We ran scalar-relativistic r2SCAN on an isolated pair of neutral Ar and Bi atoms (lowest electronic state found, classical scattering by the repulsive part of the potential, Ar striking Bi at rest, by laboratory energy) (remark: not checked against measurements) and found that its elastic stopping cross section at 119 eV is 163 eV Å², its elastic stopping cross section at 357 eV is 292 eV Å², its elastic stopping cross section at 1191 eV is 511 eV Å² and its elastic stopping cross section at 3573 eV is 780 eV Å².